DFT results

Formula & Case & Method & Remark & Classical hole-capture energy barrier from the crossing of the configuration-coordinate curves, initial charge +4 [eV] \\
\hline
baddeleyite-type HfO2 & S at the O position (S_O), on the O site with 3 Hf neighbours at a mean 2.08 Å, net spin 1 μB at charge +5 and 0 μB at charge +4 & DFT-r2SCAN & it has rearranged away from the named sites; one charge is never the lowest (negative U); the same atoms are lower as another defect; an unsure charge correction; one charge would lose its carrier to a band; the host also self-traps holes; such barriers missed their lab check, and real ones can be far lower & 0.48 \\